{"compound": "vanadyl hydroxide", "space_group": "C2/c, No. 15", "system": "at 600 K", "method": "r2SCAN+U+rVV10", "frequency below which phonons contribute 50% of κL in 100 nm grains [cm-1]": 131, "frequency below which phonons contribute 90% of κL in 100 nm grains [cm-1]": 496}
{"compound": "ordered Bi2Te2.5S0.5", "space_group": "Cm, No. 8", "method": "r2SCAN+rVV10 and r2SCAN", "44 component of the elastic stiffness tensor in Voigt notation [GPa]": 28.0, "55 component of the elastic stiffness tensor in Voigt notation [GPa]": 21.2, "66 component of the elastic stiffness tensor in Voigt notation [GPa]": 17.3, "15 component of the elastic stiffness tensor in Voigt notation [GPa]": -2.8, "25 component of the elastic stiffness tensor in Voigt notation [GPa]": 9.7, "35 component of the elastic stiffness tensor in Voigt notation [GPa]": -10.5}
{"compound": "BaHo2ZnO5", "space_group": "Pnma, No. 62", "method": "r2SCAN", "average LO phonon energy [meV]": 60}
{"compound": "LaYV2O8", "space_group": "I-4m2, No. 119", "system": "at 600 K", "method": "r2SCAN", "single-grain lattice thermal conductivity κl (a axis, 100 nm grain) [W/(m K)]": 2.2, "b-axis lattice thermal conductivity of a single 100 nm grain [W/(m K)]": 2.2, "intragranular κ_lat along the c axis (grain size 100 nm) [W/(m K)]": 3.0}